compound  method  electron effective mass [electron masses]
CsCl-type CaSe  DFT (LDA)  0.44